Calculated properties

## Na<sub>2</sub>Li<sub>5</sub>Sn<sub>4</sub> (space group R-3m)
DFT-r2SCAN results
NN Li–Li separation: 2.71 angstrom
NN Sn–Sn separation: 2.78 angstrom
nearest-neighbour Li–Sn distance: 2.82 angstrom
nearest-neighbour Na–Li distance: 2.85 angstrom

## F<sub>6</sub>NaRuTl<sub>2</sub> (space group Fm-3m)
DFT-r2SCAN results
nearest-neighbour Ru–F distance: 2.01 angstrom
nearest-neighbour Na–F distance: 2.25 angstrom
nearest-neighbour Tl–F distance: 3.01 angstrom

## La<sub>2</sub>CuSnS<sub>5</sub> (space group Cmc2<sub>1</sub>)
DFT-r2SCAN results
nearest-neighbour Cu–S distance: 2.28 angstrom
nearest-neighbour Sn–S distance: 2.61 angstrom
nearest-neighbour La–S distance: 2.89 angstrom

## BaTaS<sub>3</sub> (space group Pnma)
DFT-r2SCAN results
nearest-neighbour Ta–S distance: 2.44 angstrom
nearest-neighbour Ba–S distance: 3.25 angstrom

## KUOS<sub>2</sub> (space group P2<sub>1</sub>/m)
r²SCAN+rVV10 results
nearest-neighbour U–O distance: 1.84 angstrom
nearest-neighbour U–S distance: 2.66 angstrom
nearest-neighbour K–O distance: 2.67 angstrom

## EuCd<sub>2</sub>As<sub>2</sub> (space group P-3m1)
r²SCAN+rVV10 results
nearest-neighbour Cd–As distance: 2.71 angstrom
nearest-neighbour Eu–As distance: 3.11 angstrom

## Cs<sub>2</sub>I<sub>6</sub>Pd (space group I4/mmm)
r²SCAN+rVV10 results
nearest-neighbour Pd–I distance: 2.65 angstrom
NN I–I separation: 2.90 angstrom
nearest-neighbour Cs–I distance: 3.92 angstrom

## KLiThSe<sub>3</sub> (space group Cmcm)
r²SCAN+rVV10 results
nearest-neighbour Li–Se distance: 2.51 angstrom
nearest-neighbour Th–Se distance: 2.91 angstrom
nearest-neighbour K–Se distance: 3.32 angstrom

## InLaTe<sub>3</sub>Zn (space group P2<sub>1</sub>/m)
r²SCAN+rVV10 results
nearest-neighbour Zn–Te distance: 2.65 angstrom
nearest-neighbour La–Te distance: 3.20 angstrom
nearest-neighbour In–Te distance: 3.30 angstrom

## C24H20I2N4O10 (space group P-1)
r²SCAN+rVV10 results
nearest-neighbour H–N distance: 1.01 angstrom
nearest-neighbour H–O distance: 1.04 angstrom
nearest-neighbour C–H distance: 1.08 angstrom
nearest-neighbour C–O distance: 1.22 angstrom
nearest-neighbour O–N distance: 1.23 angstrom
NN C–C separation: 1.34 angstrom

## C<sub>34</sub>H<sub>30</sub>N<sub>4</sub>O<sub>2</sub> (space group P-1)
r²SCAN+rVV10 results
nearest-neighbour H–O distance: 1.02 angstrom
nearest-neighbour C–H distance: 1.08 angstrom
nearest-neighbour C–N distance: 1.32 angstrom
nearest-neighbour C–O distance: 1.35 angstrom
NN C–C separation: 1.39 angstrom

## NiSiSe (space group Pca2<sub>1</sub>)
DFT-r2SCAN results
nearest-neighbour Ni–Si distance: 2.30 angstrom
nearest-neighbour Si–Se distance: 2.37 angstrom